Task: estimate the DFT-PBEsol result for Al₃Cu₅ in Cmmm.
Answer: Θ_D (elastic) 432.8 K

Q: What does HSE12 give for W₃V in P4/mmm?
A: The Θ_D (elastic) is 379.4 K.

Task: estimate the PET-OMat-S (machine-learned potential) result for Al5N4As in Imm2.
Answer: Θ_D (elastic) 718.9 K

Q: What does DFT-r2SCAN give for CaMgSn in Pnma?
A: The Θ_D (elastic) is 328.5 K.

Task: estimate the DFT-PBEsol result for ordered In₀.₅Ga₀.₂₅Al₀.₂₅Sb in Pm.
Answer: Θ_D (elastic) 220.7 K

Task: estimate the DFT-PBEsol result for Bi₂BaS₃O₃ in Cm.
Answer: Θ_D (elastic) 204.5 K

Task: estimate the DFT-PBEsol result for ordered CsLiSe₀.₅Te₀.₅ in P4mm.
Answer: Θ_D (elastic) 168.1 K

Q: What does DFT-PBEsol give for Ir₃CaB in Pm3̄m?
A: The Θ_D (elastic) is 398.5 K.